First-principles data

Within TPSS, PdNaCsI2Br4 in I-4m2, tetragonal is found to have a mean atomic volume of 35.4 Å^3/atom.
Al4GeO8 in C2/m, monoclinic was studied in PBE, where its mean atomic volume equals 10.2 Å^3/atom.
TaWCN in Cm was studied in PBE, where its mean atomic volume equals 10.8 Å^3/atom.
PbMg in Pmma, orthorhombic was studied in PBE, where its mean atomic volume equals 26.6 Å^3/atom.
Within PBE, TaNb3O8 in Cmmm is found to have a mean atomic volume of 11.9 Å^3/atom.
Within SevenNet-0+D3(BJ) (machine-learned potential), ordered Ba0.25Sr0.25Ca0.5F2 in P2/m, monoclinic is found to have a mean atomic volume of 16.0 Å^3/atom.
Within MACE-MPA-0 (machine-learned potential), B2AsSb in R3m, rhombohedral is found to have a mean atomic volume of 16.2 Å^3/atom.
Within PBEsol, ordered Ba0.5Sr0.5Hf0.5Ti0.5O3 in P4/nmm, tetragonal is found to have a mean atomic volume of 13.2 Å^3/atom.